Calculated properties

Calculations on Y2OTe2 in P-6m2 with GW (G0W0 from PBE) yield a theoretical band gap of 1.19 eV. With revTPSS, we obtain for RuNi in P3m1 (remark: doubtful: it includes the strain energy of another functional's geometry) an energy of formation of 0.18 eV per atom. With LAK, we obtain for ordered AlP0.75Sb0.25 in Cm (+2.4% shear deformation between [010] and [001]) an energy relative to the unstrained cell of 2.184 meV/atom and a shear stress of 1.268 GPa. Calculations on Ga8Se7S in P3m1 (at 1.5 GPa) with PBE0@PBE yield a theoretical smallest direct gap of 2.160 eV. Calculations on ordered SnS1.25Se0.75 in Cm with r²SCAN+rVV10 (remark: doubtful: it includes the strain energy of another functional's geometry) yield an energy of formation of -0.53 eV per atom. Calculations on ordered Ga0.5Al0.5P in P3m1 with LDA yield a volume of 20.0 Å³ per atom. Calculations on a sheet of ZrSnS4 (+0.8% uniaxial strain in its plane, at right angles to a shortest lattice vector) with r2SCAN yield a transverse strain in the plane of -0.157 %. Calculations on ordered Zr0.5Ti0.5O2 in Pmmn with r2SCAN (remark: doubtful) yield a hole mass (harmonic mean over directions) of 1.211 m_e.